Calculated properties

| Formula | System | Method | Remark | Adsorption energy relative to that on the clean surface (positive = destabilized) [eV] |
|---|---|---|---|---|
| MoF5 adsorbed on Si-terminated Mo3Si(110) precovered with 8.9 Si per nm² | 1.35 nm² cell | r2SCAN+rVV10//rev-vdW-DF2 | the same calculation in rev-vdW-DF2 missed its lab check on clean surfaces; an adsorbed state may be short-lived | 0.72 |
| Rh(EtCp)(cod) adsorbed on Rh(111) precovered with 7.6 O per nm² | 1.57 nm² cell, cod: 1,5-cyclooctadiene | r2SCAN+rVV10//rev-vdW-DF2 | the same calculation in rev-vdW-DF2 missed its lab check on clean surfaces; includes a transfer of charge that depends on the cell, and is probably overstated; the layer has a lower arrangement that the search missed; the search may have missed a lower arrangement of the layer; the slab's lower magnetic state isn't used; it binds differently on the clean surface | 0.40 |
| Mo(PF3)6 adsorbed on Si-terminated tetragonal MoSi2(112) precovered with 19.4 Mo per nm² | 1.65 nm² cell | r2SCAN+rVV10//rev-vdW-DF2 | the same calculation in rev-vdW-DF2 missed its lab check on clean surfaces; it binds differently on the clean surface | -0.56 |
| BH3 on the (111) face of iridium precovered by N,N′-dimethylacetamidinate at 2.5 per nm² | 1.61 nm² cell, Me-amd: N,N'-dimethylacetamidinate | optB88-vdW//rev-vdW-DF2 | the same calculation in rev-vdW-DF2 missed its lab check on clean surfaces; the clean surface's cell may differ in width | 0.12 |
| Ti(N(CH3)2)3Cp adsorbed on Si-terminated C54-TiSi2(111) precovered with 2.8 (Cp) per nm² | 1.82 nm² of surface per periodic cell | r2SCAN+rVV10//rev-vdW-DF2 | the same calculation in rev-vdW-DF2 missed its lab check on clean surfaces; it binds differently on the clean surface | 0.59 |
| CHOH adsorbed on Mo(110) precovered with 1.1 PhMe per nm² | 1.75 nm² of surface per periodic cell | optB88-vdW//rev-vdW-DF2 | the same calculation in rev-vdW-DF2 missed its lab check on clean surfaces; an adsorbed state may be short-lived; the clean surface's cell may differ in width | 0.13 |
| AlH3(N(CH3)3) adsorbed on Al-terminated θ-CuAl2(001) precovered with 1.1 hfac per nm² | 1.83 nm² cell, hfac: hexafluoroacetylacetonate | optB88-vdW//rev-vdW-DF2 | the same calculation in rev-vdW-DF2 missed its lab check on clean surfaces; the clean surface's cell may differ in width | -0.25 |
| HCO on the (0001) face of ruthenium precovered by N,N′-dimethylacetamidinate at 3.1 per nm² | 1.59 nm² cell, Me-amd: N,N'-dimethylacetamidinate | RPBE//rev-vdW-DF2 | the same calculation in rev-vdW-DF2 missed its lab check on clean surfaces; an adsorbed state may be short-lived; the clean surface's cell may differ in width | 0.82 |
| Si3H8 adsorbate on Si-terminated NbSi2(10-12) bearing 6.5 Br atoms nm⁻² | 1.53 nm² of surface per periodic cell | optB88-vdW//rev-vdW-DF2 | the same calculation in rev-vdW-DF2 missed its lab check on clean surfaces; the surface itself rearranges; an adsorbed state may be short-lived; it may split as it lands; it binds differently on the clean surface | 0.54 |
| SiH2 adsorbed on Si-terminated IrSi(011) (axes b < a < c) with 15.3 Si per nm² adsorbed beforehand | 1.57 nm² of surface per periodic cell | optB88-vdW//rev-vdW-DF2 | the same calculation in rev-vdW-DF2 missed its lab check on clean surfaces; the surface itself rearranges; an adsorbed state may be short-lived; the layer is metastable | 0.42 |
| SiH2I adsorbed on Ni/Si-terminated NiSi(111) precovered with 1.9 acac per nm² | 1.54 nm² cell, acac: acetylacetonate | rev-vdW-DF2 | this method missed its lab check on clean surfaces; the clean surface's cell may differ in width | 0.22 |
| adsorbed AlH(CH3)2 on Al3Sc(111) (mixed Al/Sc termination, I precoverage 5.2 nm⁻²) | 1.16 nm² of surface per periodic cell | optB88-vdW//rev-vdW-DF2 | the same calculation in rev-vdW-DF2 missed its lab check on clean surfaces; an adsorbed state may be short-lived; it binds differently on the clean surface | 0.35 |